First-principles data

Calculations on the (H_i–V_Hf) defect complex in baddeleyite-type hafnium(IV) oxide (minimum-energy configuration at every charge state) with DD-r²SCAN (remark: not checked against measurements) yield an Ω_rel for q = -3 with E_F at the valence-band maximum of 8.7 Å3, a ΔV_rel (q = -3, E_F = E_C) of 5.0 Å3, a linear strain dependence of the formation energy under in-plane biaxial tension on (001), defect charge -3, Fermi level pinned at the valence band edge of -153 meV/% and a strain coefficient of the formation energy for uniaxial stress along [100], tension positive, charge state q = -3, E_F = VBM of -170 meV/%.
With RPBE on rescaled r²SCAN geometries, we obtain for a C_i center in platinum dialuminide (Fm-3m) (most stable site, C next to 1 Pt and 4 Al, host Pt displaced off the lattice sites, C taken from diamond) (remark: not checked against measurements; a lower, broken-up form of the interstitial isn't counted) an E_sol (no ZPE) of 2.60 eV.
With rev-vdW-DF2, we obtain for Ni(tmeda)Cl2 adsorbed on Ni/Si-terminated NiSi(111) precovered with 2.6 H per nm² (1.54 nm² cell, tmeda: tetramethylethylenediamine) (remark: an adsorbed state may be short-lived) a net charge of the adsorbed species by Bader analysis of -0.56 e, a work-function difference between the surface with and without the adsorbate of -1.55 eV and a highest unscaled harmonic adsorbate frequency ω_max of 3056 cm⁻¹.
Calculations on O diffusion along the coincidence interface of Cu(111) with bcc Ta(110) (matched at 14:10 surface cells, rotated by 10.2°, Ta strained by 3.1% and -2.7%) with RPBE (remark: the same calculation in r2SCAN missed its lab check; an idealized interface) yield an energy penalty for substitutional occupancy by O relative to its most stable state there of 0.84 eV and a ΔE(O_i) relative to the most stable O state there of 0.00 eV.
With transition-state theory on r²SCAN+rVV10, we obtain for H2 adsorbed on a full inhibitor layer of methanesulfonic acid (bound by MeSO3H + OH* → CH3SO3* + H2O; 0.7 per nm²) on SiOCH, modeled as methylated amorphous SiO2 with 2.8 Si-CH3 and 1.4 OH per nm² (in-plane cell area 1.45 nm²) (remark: this method missed its lab check on layers' densities and losses; one patch of a glass that a learned potential made; the slab may have a lower form) a log10(A_des / s⁻¹) for molecular desorption at 250 °C of 12.0, a log10 of the rate constant for non-dissociative desorption in s⁻¹ at 150 °C of 12.2, a log10 of the rate constant for non-dissociative desorption in s⁻¹ at 250 °C of 12.1, a log10 of the rate constant for non-dissociative desorption in s⁻¹ at 350 °C of 12.1 and a log10 of the rate constant for non-dissociative desorption in s⁻¹ at 450 °C of 12.1.
Calculations on the reaction Ti(CH3CH(CH3)OH)(CH3CH(CH3)O)(NH2)* → Ti(CH3CH(CH3)O)(NH2)* + CH3CH(CH3)OH* on N/Ti-terminated TiN(100) with harmonic transition-state theory on RPBE//rev-vdW-DF2 yield a log10 k_f(200 °C) in s⁻¹ of 8.7, a log10 k_f(300 °C) in s⁻¹ of 9.5, a log10 k_f(400 °C) in s⁻¹ of 10.0 and a log10 of the backward rate constant in site⁻¹ s⁻¹ at 300 °C and unit coverages of 9.6.
With ωB97M-V//r²SCAN+rVV10, we obtain for the reaction SiH2CH3* → SiH* + CH4(g) (elimination from an adsorbed fragment; the group's CH3 leaves with one of its own H atoms) at two bonded surface atoms (Ge-SiH2CH3 and Ge-H) on otherwise H-covered Si(110) (1.25 nm² cell) (remark: not checked against measurements) an energy change of reaction, final state = separated products of 1.96 eV, a reaction energy with products still adsorbed of 1.78 eV and a desorption energy of the volatile product of 0.18 eV.
With LAK with a full core hole on r²SCAN geometries, we obtain for an O atom (neighbours Zn at 2.01 Å (which has 4 O), Zn at 2.03 Å (4 O), In at 2.14 Å (5 O), In at 2.22 Å (5 O)) in amorphous In-Ga-Zn oxide (In:Ga:Zn = 1:1:4) (defect-free, quenched sample 1, 1 eV broadening, energy scale calibrated to ZnO's measured peak) (remark: such values missed their lab check; a learned potential made the glass) a photon energy at which the O K-edge absorption cross section first reaches 0.25 Mb of 531.88 eV, a centre of gravity of the oxygen K-edge X-ray absorption spectrum over 528–548 eV of 538.00 eV and a photon energy hν of the single maximum in the O K-edge photoabsorption cross-section of 535.5 eV.
With RPBE, we obtain for an individual Mo adatom on Ru(0001) at +3% (tensile) in-plane biaxial strain (remark: not checked against measurements) a lowest hopping diffusion barrier of 0.510 eV.
With DFT (r2SCAN), we obtain for a C_i center in hexagonal lanthanum sesquioxide (P-3m1) (remark: the spin is unsure; a lower state may be missing) a number of unpaired electrons in the +4 charge state of 0.0, a number of unpaired electrons in the 0 charge state of 2, a number of unpaired electrons in the -1 charge state of 1, a number of unpaired electrons in the -2 charge state of 0.0, a m_loc(C), q = 0, PAW-sphere projection of 0.62 Bohr magnetons and a m_loc(C), q = -1, PAW-sphere projection of 0.31 Bohr magnetons.
With B3LYP-D4/C-PCM, we obtain for the first intermediate in the aqueous cleavage of the Ge-F bond of [GeF4-F]⁻ by water (3 further explicit waters, in pure water, associative path; at this point: adduct) an internuclear distance of the scissile Ge–F bond to the leaving group of 1.831 Å, a new Ge–O bond length of 1.967 Å and an entering group–reaction centre–leaving group bond angle of 88 deg.
With r²SCAN+rVV10, we obtain for AlMe2Cl adsorbed on amorphous Si3N4 with 4.3 NH2 and 4.3 NH per nm² (coverage 0.86 × 10¹⁴ cm⁻², molecular state) (remark: one small patch, and a learned potential made the glass; the surface is metastable, as it has a lower form) a shortest bond from adsorbate Al to surface N of 1.97 Å, a shortest hydrogen bond donated by surface N-H groups, H···Cl distance of 2.35 Å, a largest change in Al-Cl bond length on adsorption of 0.108 Å and a largest change in Al-C bond length on adsorption of 0.032 Å.
Calculations on a Zn atom (bonded to 4 O at 1.92 to 1.99 Å) in a-In–Ga–Zn–O with cation ratio In:Ga:Zn = 4:2:3 (sample 4, generated by quenching, no defect introduced) with HSE06 on r²SCAN geometries (remark: such values missed their lab check; a learned potential made the glass) yield a nuclear quadrupole coupling constant C_Q of ⁶⁷Zn of 28.8 MHz.
Calculations on antipolar orthorhombic (Pbca) HfO2 with Sc on 6.25% of the cation sites and compensating vacancies on 1.56% of the O sites (stress-free, one quasi-random Hf30Sc2O63 cell) with HSE06 on r²SCAN+rVV10 geometries (remark: not checked against measurements) yield a relative energy with respect to the ferroelectric Pca2_1 phase of -9.8 meV per formula unit.
With DFT-PBEsol, we obtain for N_i diffusion in elemental silicon (path: the lowest for long-range travel, charge -1) (remark: the same calculation in r2SCAN missed its lab check) a lowest principal value of the migration dipole tensor, P_saddle − ⟨P_ground⟩ with the ground state averaged over its orientations (positive when it dilates the lattice) of -17.1 eV, an intermediate principal value of the saddle-point elastic dipole tensor relative to the orientation-averaged ground state (positive = expansive) of -3.9 eV and a largest eigenvalue of ΔP_ij = P_ij(saddle) − ⟨P_ij(ground state)⟩ averaged over orientations (positive for lattice expansion) of 7.3 eV.
With DFT (r2SCAN), we obtain for tungsten silicide (I4/mmm) (C11b, (110)[1-11] shear at constant hydrostatic stress σ_h = 2 GPa (tensile), other σ_ij relaxed, stress and strain referenced to the state under σ_h alone) (remark: not checked against measurements) an ideal shear strength (ISS) taken as the first peak in true stress of 29.9 GPa and an engineering shear strain at peak shear stress of 24.5 %.
Calculations on the reaction Ru(tmm)(CO)3 → Ru(tmm)(CO)2* + CO* (Ru(tmm)(CO)3 = tricarbonyl(trimethylenemethane)ruthenium) at a full inhibitor layer of butanethiol (bound by BuSH → C4H9S* + ½ H2; 5.4 per nm²) on bare Pt(111) surface (surface cell area 1.67 nm², p = 10 Pa) with transition-state theory on optB88-vdW//r²SCAN+rVV10 (remark: not checked against measurements; from a constrained structure, not a true saddle; the final products' energy is unknown; with estimated vibrations) yield a log10 of the net turnover frequency in s⁻¹ at 150 °C, neglecting competing reactions of -37.0, a log10 of the net turnover frequency in s⁻¹ at 250 °C, neglecting competing reactions of -30.3 and a log10 of the net turnover frequency in s⁻¹ at 350 °C, neglecting competing reactions of -25.7.
Calculations on the reaction TaH(Cp)* → Ta(Cp)* + H* on Si-terminated TaSi2(10-12) with r²SCAN+rVV10//rev-vdW-DF2 (remark: this method puts whole depositions too far uphill) yield a reaction energy with each species adsorbed separately of 0.04 eV.
Calculations on gas-phase negative ion formation via e⁻ + SiH2Br2 → SiHBr2⁻ + H with CCSD(T)//ωB97X-D3(BJ) (remark: not checked against measurements) yield a reaction threshold energy from thermochemistry at 0 K of 1.24 eV.
With PW6B95-D3(BJ)//ωB97X-D3(BJ), we obtain for the abstraction reaction RhF6 + CH3 → RhF5 + CH3F in the gas phase (remark: the same calculation in ωB97M-V missed its lab check on transition metals' reaction enthalpies) a H(products) − H(reactants) at 298 K of -294.3 kJ/mol.
With DFT (r2SCAN), we obtain for a V_Zr center in hafnium zirconate (Pc) (net magnetization 1 μB (q = -3), 0 μB (q = -4), metastable geometry for q = -4) (remark: one charge is never the lowest (negative U); the host also self-traps holes; from an extrapolated curve; such barriers missed their lab check, and real ones can be far lower) a ΔE_b for hole capture, q = -4 (classical, from potential energy curves along the configuration coordinate) of 0.05 eV.
Calculations on grain boundary diffusion of Au along the Σ5 (210)[001] symmetric tilt grain boundary in fcc Cu with DFT (r2SCAN) (remark: this method missed its lab check) yield a segregation energy relative to the most stable site in bulk Cu (negative = favourable) of -0.61 eV.
With RPBE//rev-vdW-DF2, we obtain for the elementary step *SiOC(CH3)(CHC(CH3)(O)) → *acac + *Si over Ni(111) (acac: acetylacetonate) a forward barrier E_a,fwd, referenced to the adsorbed reactant of 0.76 eV.
Calculations on the capture of a free electron by vapor-phase Co(SiCl3)(CO)4 with dissociation to Co(CO)4⁻ + SiCl3 with r²SCAN-D4//ωB97X-D3(BJ) (remark: not checked against measurements; the double hybrid and the other functionals disagree) yield a reaction threshold energy from thermochemistry at 0 K of -0.46 eV.
With hybrid DFT (HSE06), we obtain for a Ni_i center in gallium mononitride (charge +1, spin 1/2, about Cs symmetry, nucleus: Ga with 4 N at 1.90 to 2.04 Å and 1 Ni at 2.38 Å, 2.38 Å from the atom with the most spin) (remark: the isotropic part lacks core polarization) an isotropic hf interaction constant a of ⁶⁹Ga of -14.6 MHz and an axial hyperfine coupling constant b of ⁶⁹Ga (with A∥ = a + 2b) of 3.32 MHz.
Calculations on an O atom (bonded to 1 In and 2 Zn at 1.92 to 2.08 Å) in a-In–Ga–Zn–O with cation ratio In:Ga:Zn = 1:3:6 (sample 2, generated by quenching, no defect introduced) with DFT (r2SCAN) (remark: such values missed their lab check; a learned potential made the glass) yield an oxygen-17 quadrupolar coupling C_Q of 5.31 MHz and a quadrupole asymmetry parameter η of 0.44.
Calculations on the reaction of [Zr(OH)4(H2O)2] with H3PO4 in water to give [Zr(HPO4)(OH)2(H2O)3] and H2O (ligand, in any protonation state: phosphate) with r²SCAN-D4/SMD//B3LYP-D4 with 12 explicit outer waters (remark: not checked against measurements, and ωB97M-V/SMD's mean absolute error on binding constants is 1.8 log units) yield a log_10 K (25 °C) of 6.8.
With DFT (LDA), we obtain for polar orthorhombic (Pca21) Hf0.5Zr0.5O2 with Al on 6.25% of the cation sites and compensating vacancies on 1.56% of the O sites (uniform cation-plane-crossing switching path through Pbcm (oxygen crosses), (111) film, ε_biax = 0%, one quasirandom Hf15Zr15Al2O63 cell) (remark: the same calculation in r2SCAN+rVV10 missed its lab check; real films switch at far lower fields) an E_c (intrinsic, max. path slope, forward) of 18.4 MV/cm and a homogeneous-switching coercive field from the path's steepest slope, backward of 17.2 MV/cm.
Calculations on the CHC_ads → C2_ads + H_ads step on the Ru/Si-terminated surface of CsCl-type RuSi(110) with rev-vdW-DF2 (remark: this method missed its lab check; the surface itself rearranges) yield a forward barrier E_a,fwd, referenced to the adsorbed reactant of 1.57 eV.
Calculations on the gas-phase dissociative electron attachment e⁻ + GeCl2(NH2)2 → GeCl2(NH2) + NH2⁻ with PBE0-D3(BJ)//ωB97X-D3(BJ) (remark: not checked against measurements) yield a reaction threshold energy from thermochemistry at 0 K of 2.93 eV.
Calculations on an N atom (bonded to C and N, and to Al of the surface) of intact adsorbed 1,2,4-triazole on amorphous Al2O3 with 7.2 OH per nm² (coverage 0.90 per nm²) with HSE06 ΔSCF on r²SCAN+rVV10 geometries (remark: one small patch, and a learned potential made the glass; the surface is metastable, as it has a lower form) yield an E_B(N 1s) (adsorbate-free surface E_vac = 0, calibrated to one experimental line) of 406.14 eV.
With ωB97M-V//ωB97X-D3(BJ), we obtain for the gas-phase reaction GaF3 + HCOOH → Ga(HCOO)F2 + HF a H(products) − H(reactants) at 298 K of -49.1 kJ/mol, a reaction free energy ΔG at 100 °C and 1 bar of -39.1 kJ/mol, a reaction free energy ΔG at 200 °C and 1 bar of -36.5 kJ/mol, a reaction free energy ΔG at 300 °C and 1 bar of -34.2 kJ/mol and a reaction free energy ΔG at 400 °C and 1 bar of -31.9 kJ/mol.